{"compound": "AlH(CH3)I adsorbed on Al-terminated θ-CuAl2(001)", "method": "optB88-vdW//rev-vdW-DF2", "remark": "the same calculation in rev-vdW-DF2 missed its lab check on binding energies", "harmonic free energy of adsorption at 10 Pa (200 °C) [eV]": -0.55, "harmonic free energy of adsorption at 10 Pa (300 °C) [eV]": -0.28, "harmonic free energy of adsorption at 10 Pa (400 °C) [eV]": -0.01}
{"compound": "Ru(0001), with a quarter layer of O in hcp hollows (2×2)", "system": "N atom (bonded to H and 2 Si) of intact adsorbed SiMe3(NHSiMe3), coverage 0.99 per nm²", "method": "RPBE ΔSCF on r2SCAN+rVV10 geometries", "remark": "not checked against measurements", "core-level N 1s binding-energy shift (relative to N bonded to H and 2 Si in gaseous SiMe3(NHSiMe3), after adding the adsorbate-free surface's work function) [eV]": -0.46}
{"compound": "F + Cs system (two neutral atoms in free space)", "system": "ΔE = E_pair − ΣE_atom, lowest electronic state identified", "method": "scalar-relativistic PBE0", "remark": "not checked against measurements", "interaction energy (1.8 Å apart) [eV]": -2.891, "interaction energy (2 Å apart) [eV]": -4.516}
{"compound": "wurtzite indium nitride", "space_group": "P6₃mc", "system": "P_In center, net charge +2 per defect, number density 1 x 10^20/cm^3, scattering by free charge carriers excluded", "method": "r2SCAN + T-matrix and Boltzmann transport", "remark": "this method missed its lab check on dopants that give free carriers; the defect's scattering is probably a little low", "lattice thermal conductivity at 300 K (perpendicular to c) [W/(m K)]": 53.9, "lattice thermal conductivity at 300 K (along c) [W/(m K)]": 57.4}
{"compound": "polar orthorhombic ZrO₂ (space group Pca2_1) with 9.38% of the cations replaced by Sc and 9.38% by V", "system": "σ = 0, Zr₂₆Sc₃V₃O₆₄ SQS (one configuration), monodomain, direction 1 = longest axis, direction 3 = +P defined from the fluorite structure", "method": "r2SCAN", "remark": "not checked against measurements; functionals disagree widely", "piezoelectric constant d33 [pm/V]": -1.2, "piezoelectric constant d33,f of a clamped film (along c) [pm/V]": -2.02}
{"compound": "4H-silicon carbide", "system": "Mo_Si center, ground-state structure at each charge state q", "method": "HSE06", "remark": "not checked against measurements", "transition level above valence band (+1/0) [eV]": 1.19, "pressure coefficient of the transition level's height above the valence band (+1/0) [meV/GPa]": 10, "pressure coefficient of the transition level's depth below the conduction band (+1/0) [meV/GPa]": -7}
{"compound": "gaseous Nb(NtBu)(OtBu)3", "method": "PBE0-D3(BJ)", "Nb-N distance (centre to ligand) [Å]": 1.759, "Nb-O distance (centre to ligand) [Å]": 1.895, "intrinsic atomic orbital charge on the central Nb [e]": 1.57, "Bader charge on the central Nb [e]": 2.61}
{"compound": "Al (aluminum)", "space_group": "Fm3̄m", "system": "stretched along [100] with all other stress components relaxed to a constant 2 GPa hydrostatic tension, stress and strain in excess of their hydrostatic values", "method": "r2SCAN", "remark": "past the first instability in r2SCAN", "volume change (at 20% tensile strain) [%]": 11.8, "volume change (at 22.5% tensile strain) [%]": 13.8, "volume change (at 25% tensile strain) [%]": 15.9, "volume change (at 27.5% tensile strain) [%]": 17.9, "volume change (at 30% tensile strain) [%]": 19.9, "volume change (at 32.5% tensile strain) [%]": 21.9}
{"compound": "breakdown of Ni(CO)₂ already adsorbed on nickel (111) into Ni(CO)* and CO*", "method": "r2SCAN+rVV10//rev-vdW-DF2", "remark": "this method puts whole depositions too far uphill", "reaction energy (each species adsorbed separately) [eV]": 0.10}
{"compound": "amorphous InGaZnO4 of low density (5.24 g/cm³)", "system": "O atom (neighbours Ga at 1.80 Å (which has 4 O), Ga at 1.94 Å (5 O), Zn at 1.99 Å (3 O); 3.05 Å from the defect) at interstitial H (charge -1; as H on metal; nearest metals Zn at 1.7 Å, Zn at 1.8 Å, Zn at 3.5 Å, Ga at 3.6 Å and In at 3.7 Å)", "method": "HSE06 ΔSCF on r2SCAN geometries", "remark": "not checked against measurements; a learned potential made the glass; usually not the lowest form at this charge; includes a lasting rearrangement of the glass; without the cell's charged background, about 0.2 eV higher per unit of positive charge", "core-level O 1s binding-energy shift (relative to its element's mean in the defect-free film) [eV]": -0.29}
{"compound": "ZnO (zinc oxide)", "space_group": "P6₃mc", "system": "O-site S at an IDB* on the (101̄0) plane, q = 0", "method": "HSE06 on r2SCAN geometries", "remark": "not checked against measurements", "segregation energy (on the site nearest the fault plane, negative if bound) [eV]": 0.072, "segregation energy (on the lowest site near the fault, negative if bound) [eV]": -0.007}
{"compound": "α-cristobalite SiO2(101) with 4.9 single silanols per nm²", "system": "C atom (in C7H10HfN; bonded to 3 H and N) of the adsorbed product of the step O-Hf(C5H5)(NMe2)2* → O-Hf(C5H5)(NMeCH2)* + HNMe2 (earlier: HfCp(NMe2)3 binds at O-H and loses NMe2 as HNMe2), coverage 0.61 per nm²", "method": "r2SCAN ΔSCF on r2SCAN+rVV10 geometries", "remark": "not checked against measurements; the product may have lower forms", "core-level C 1s binding-energy shift (relative to C bonded to 3 H and N in gaseous HfCp(NMe2)3) [eV]": -0.35, "initial-state part of the C 1s shift (relative to C bonded to 3 H and N in gaseous HfCp(NMe2)3) [eV]": 0.19, "final-state (screening) part of the C 1s shift (relative to C bonded to 3 H and N in gaseous HfCp(NMe2)3) [eV]": -0.54}
{"compound": "amorphous In-Ga-Zn oxide (In:Ga:Zn = 4:2:3)", "system": "In atom (with a share of the trapped electrons; neighbours O at 2.11, 2.18, 2.21 and 2.38 Å; nearest metal Ga at 2.76 Å; 3.03 Å from the defect) at interstitial H (charge -1; as a hydroxyl; nearest metals Zn at 2.7 Å, Ga at 2.7 Å, Zn at 2.7 Å, In at 2.8 Å and In at 3.0 Å)", "method": "r2SCAN", "remark": "a learned potential made the glass; metals trap two of the electrons, and in HSE06 such forms are almost never as stable as charge +1; includes a lasting rearrangement of the glass", "gain of s electrons in the atom's sphere (relative to the same atom without the defect)": 0.10}
{"compound": "monoclinic HfO2", "space_group": "P21/c", "system": "Mn on Hf's site, charge -2, spin 5/2, about C1 symmetry, nucleus: O with 3 Hf at 2.08 to 2.20 Å and 1 Mn at 2.34 Å, 2.34 Å from the atom with the most spin", "method": "HSE06", "net p spin on the atom (in its PAW sphere) [electrons]": 0.018}
{"compound": "gaseous CHF2CN⁻", "system": "doublet, much stretched, anion of: difluoroacetonitrile", "method": "ωB97X-D3(BJ)", "remark": "the ion is at best metastable", "least positive Hirshfeld charge on one F atom [e]": -0.56, "most positive Hirshfeld charge on one F atom [e]": -0.11, "Hirshfeld charge on the N atom [e]": -0.34, "lowest Hirshfeld spin population on one F atom": 0.06, "highest Hirshfeld spin population on one F atom": 0.20, "Hirshfeld spin population on the N atom": 0.24}
{"compound": "amorphous In-Ga-Zn-O (In:Ga:Zn = 1:1:4)", "system": "O atom (of a hydroxyl; neighbours Ga at 1.89 Å (which has 4 O), Zn at 2.05 Å (3 O), Zn at 2.26 Å (5 O); H at 0.976 Å; 0.98 Å from the defect) at interstitial H (charge -1; as a hydroxyl; nearest metals Zn at 2.4 Å, Zn at 2.5 Å, Ga at 2.5 Å, Ga at 2.8 Å and In at 3.2 Å)", "method": "r2SCAN ΔSCF", "remark": "a learned potential made the glass; it may ionize in a larger cell; metals trap two of the electrons, and in HSE06 such forms are almost never as stable as charge +1; includes a lasting rearrangement of the glass; without the cell's charged background, about 0.2 eV higher per unit of positive charge", "core-level O 1s binding-energy shift (relative to its element's mean in the defect-free film) [eV]": 1.49}
{"compound": "amorphous In-Ga-Zn-O (In:Ga:Zn = 3:1:2)", "system": "O atom (bonded to 4 In; 3.47 Å from the defect) at an O vacancy holding two H (charge +2; as one H on metal and a hydroxyl; the missing O was bonded to 1 In, 1 Ga and 2 Zn; nearest metals Zn at 1.7 Å, Ga at 2.0 Å, Zn at 2.1 Å, In at 3.0 Å and Ga at 3.4 Å)", "method": "r2SCAN", "remark": "not checked against measurements; a learned potential made the glass; includes a lasting rearrangement of the glass; without the cell's charged background, about 0.2 eV higher per unit of positive charge; with the core hole its sign may differ", "initial-state O 1s binding-energy shift (relative to its element's mean in the defect-free film) [eV]": 0.62, "initial-state O 1s binding-energy shift (relative to the same atom without the defect) [eV]": 0.32}
{"compound": "amorphous indium-zinc oxide (1:3 In:Zn)", "system": "O atom (bonded to 2 In and 2 Zn; 2.64 Å from the defect) at interstitial H (charge -1; as H on metal; nearest metals In at 2.0 Å, In at 2.1 Å, Zn at 2.4 Å, Zn at 2.6 Å and Zn at 2.7 Å)", "method": "LAK on r2SCAN geometries", "remark": "such values missed their lab check; a learned potential made the glass; usually not the lowest form at this charge; the sign means little, as η is near 1", "quadrupole coupling C_Q of ¹⁷O [MHz]": -1.95}
{"compound": "Si–Si bond breaking by F⁻ attack on Si(SiH₃)₂(OH)-SiH₃ in water (cluster model for Si)", "system": "6 added explicit waters, c(etchant) = 1 mol/L, along the associative path", "method": "B3LYP-D4/C-PCM", "remark": "this method missed its lab check; rough, as its top isn't a saddle", "Gibbs energy rise at 25 °C (between the two points that set ωB97M-V's barrier) [kJ/mol]": 80.0}
{"compound": "decomposition of adsorbed Al(Me-amd)Cl₂ into adsorbed Al(Me-amd)Cl and one chlorine adatom on the Al/Rh-terminated (110) surface of RhAl", "system": "Me-amd: N,N'-dimethylacetamidinate", "method": "rev-vdW-DF2", "Al-Cl distance in the transition state (breaking bond) [Å]": 2.97, "magnitude of the transition state's imaginary frequency (rigid slab) [cm-1]": 42, "net Bader charge on the adsorbate in the transition state [e]": -0.27, "zero-point correction to the forward barrier [eV]": -0.02}
{"compound": "F in-diffusion at Si-terminated C54 TiSi₂(111)", "system": "axes a < b < c, 1.5 F atoms/nm², from its most stable site on the surface to that up to 2.15 Å deep", "method": "RPBE + harmonic transition-state theory on rescaled rev-vdW-DF2 geometries and vibrations", "remark": "not checked against measurements; the clean surface is partly reconstructed", "log10 of the rate constant in s⁻¹ (200 °C)": -24.2, "log10 of the rate constant in s⁻¹ (300 °C)": -17.9, "log10 of the rate constant in s⁻¹ (400 °C)": -13.4}
{"compound": "HF + SiH₂(OH)(SiH₃) reaction yielding SiH₂F(OH) + SiH₄ in water", "system": "un-ionized molecules at 1 M in pure water, without explicit solvation", "method": "ωB97M-V/C-PCM//B3LYP-D4", "remark": "checked against only a few measurements", "Gibbs energy of reaction at 25 °C [kJ/mol]": -154.7}
{"compound": "clean (100)-oriented TiN surface", "system": "reaction [C4H9S]* + MoOCl4 → Cl* + [C4H9S]MoOCl3* at a full inhibitor layer of butanethiol (bound by BuSH → C4H9S* + ½ H2; 5.6 per nm²), less one molecule per cell,, at a gas pressure of 10 Pa, in a 1.78 nm² simulation cell", "method": "transition-state theory on rev-vdW-DF2//r2SCAN+rVV10", "remark": "not checked against measurements; from a constrained structure, not a true saddle; in the adsorbed product the ligand only bridges to the surface; other bonds change too; the adsorbed precursor is ionized, so this holds only at about one per cell; the product can fall back, so it assumes a further step that takes 1 s; the reference layer relaxed to a lower form; the top may be a constrained point on the way into the layer; with estimated vibrations", "log10 of the net rate per site in s⁻¹, ignoring competing reactions (250 °C)": -5.2, "log10 of the net rate per site in s⁻¹, ignoring competing reactions (400 °C)": -7.3, "log10 of the net rate per site in s⁻¹, ignoring competing reactions (550 °C)": -8.6}
{"compound": "dimer-reconstructed Si(100)-(2×1) surface with each dimer atom capped by one F", "system": "etch step (*Si)2(*SiF)Si• + CCl4(g) → (*Si)2(*SiF)SiCl + CCl3(g) (the dangling bond taking Cl from CCl4), 1.18 nm² surface cell", "method": "RPBE//r2SCAN+rVV10", "remark": "not checked against measurements", "adsorption energy before reaction (negative if bound) [eV]": 0.27, "reaction energy (from the separated reactants to the separated products) [eV]": -1.19, "reaction energy (from the separated reactants to the adsorbed products, before desorption) [eV]": -1.07, "desorption energy of the gaseous product [eV]": -0.12}
{"compound": "GaN(101̄0) (clean surface)", "system": "Cl atom (bonded to Ga of the surface) of reacted BCl3 (split into BCl2 (on N) and Cl (on Ga)), areal coverage of 1.01 per square nanometer", "method": "HSE06 ΔSCF on r2SCAN+rVV10 geometries", "remark": "its lab check passed, but had no case like this; other products may be lower", "core-level Cl 2p3/2 binding energy (from the vacuum level of the adsorbate-free surface, calibrated to one measured line) [eV]": 202.80}
{"compound": "reaction of InCl₃ with CH₃OH to form In(CH₃O)Cl₂ and HCl in the gas phase", "method": "collision-limit rate theory on ωB97M-V//ωB97X-D3(BJ)", "remark": "this method missed its lab check on rates; no saddle was found, and the real rate may be far lower", "log10 of an upper bound on the rate constant in cm³ molecule⁻¹ s⁻¹ (100 °C, high-pressure limit)": -20.5, "log10 of an upper bound on the rate constant in cm³ molecule⁻¹ s⁻¹ (200 °C, high-pressure limit)": -18.1, "log10 of an upper bound on the rate constant in cm³ molecule⁻¹ s⁻¹ (300 °C, high-pressure limit)": -16.6, "log10 of an upper bound on the rate constant in cm³ molecule⁻¹ s⁻¹ (400 °C, high-pressure limit)": -15.5}
{"compound": "gas-phase reaction Al(CH2CHCH2)I2 → Al(CH2CHCH)I + HI", "method": "ωB97M(2)//PBE0-D3(BJ)", "remark": "the same calculation in ωB97M-V missed its lab check on main-group barriers; the saddle lies below the separated products", "activation enthalpy at 298 K (one step) [kJ/mol]": 219.3}
{"compound": "the aqueous cleavage of the Hf-O bond of HfF3-OSi(OH)3 (a cluster model of a silicate of Hf) by HF2⁻", "system": "3 further explicit waters, etchant at 1 mol/L, a path on which the metal first binds the new group", "method": "r2SCAN-D4/SMD//B3LYP-D4", "remark": "this method missed its lab check; the metal has fewer neighbors than in many solids, so may react far more easily than its film; the metal may hold too few waters; ωB97M-V's barriers on metals are below measured ones; forms with a further bridge, which can be much lower, were left out", "Gibbs energy barrier at 25 °C (largest rise from the reactants or any minimum reached first) [kJ/mol]": 40.0, "log10 of the Eyring rate per bond in s⁻¹ (25 °C, 1 mol/L of etchant)": 5.8}
{"compound": "In₂O₃ with an amorphous structure", "system": "12 non-hydroxyl O atoms (those within 4 Å of the defect) at interstitial H (charge +1; as a hydroxyl; nearest metals In at 2.6 Å, In at 2.6 Å, In at 2.9 Å, In at 3.0 Å and In at 3.2 Å)", "method": "r2SCAN", "remark": "not checked against measurements; a learned potential made the glass; without the cell's charged background, about 0.2 eV higher per unit of positive charge", "mean initial-state O 1s binding-energy shift (relative to the same atoms without the defect) [eV]": 0.11}
{"compound": "SiF₂ adsorbate on the clean (110) surface of tungsten", "system": "adsorbed as the whole molecule, 0.88 per square nanometre", "method": "rev-vdW-DF2", "remark": "the same calculation in r2SCAN+rVV10 missed its lab check", "adsorption energy (negative if bound) [eV]": -2.49}
{"compound": "amorphous indium-gallium oxide (1:1 In:Ga)", "system": "Ga atom (bonded to 5 O at 1.81 to 2.11 Å), pristine, quenched model 4", "method": "LAK on r2SCAN geometries", "remark": "such values missed their lab check; a learned potential made the glass", "quadrupole coupling C_Q of ⁷¹Ga [MHz]": -19.1}
{"compound": "unsupported (110) nanosheet comprising 6 cationic layers of t-Hf₀.₅Zr₀.₅O₂ (P42/nmc)", "system": "indexing cell: 3.6 × 3.6 × 5.2 Å, cation order: alternating Hf/Zr planes, NH₃ coverage: 2 per 26 Å² cell on each face", "method": "PBEsol on r2SCAN+rVV10 geometries", "remark": "not checked against measurements; it may have no barrier to the lower form; only metastable", "surface energy (mean of both faces, relative to the crystal and free NH3 at 0 K) [J/m2]": 0.79, "energy relative to the bulk monoclinic (P21/c) phase and free NH3 at 0 K [meV per cation]": 323.2, "energy change from the bare film (per NH3 taken up, negative if favorable) [eV]": -0.875}